formula  symmetry  system  functional  remark  conduction band minimum below the vacuum level [eV]  expt.
orthorhombic perovskite TaNaO₃  Pnma, #62  (001) face, 10.9 Å film  HSE06  -  3.02  -
HfO₂  -  (010) slab, about 8 Å thick, with W for the outermost Hf  HSE06@PBE  -  3.24  -
monoclinic ZrO2  P21/c  (010) surface, 10.4 Å film  PBEsol  -  1.54  ZrO2 (phase not stated): electron affinity = 2.07 eV
CaO  -  (001) slab, about 14 Å thick, with Mg for the outermost Ca  rSCAN  -  2.35  -
PtPBr  P3m1  sheet, 3 layers  LDA  doubtful  4.84  -
HfZrO4  Pc  (010) surface, 5.2 Å film  HSE06  doubtful: the cells may differ in a second way, such as a distortion that only some of them made, so their differences needn't come from the stated change  2.89  -
monoclinic MoHfN₂O₂  C2/m, #12  (110) face, 11.2 Å film  PBE0@PBE  -  3.63  -
rhombohedral WSSe  R3m, #160  freestanding sheet, 3 layers  r²SCAN+rVV10  doubtful  3.38  -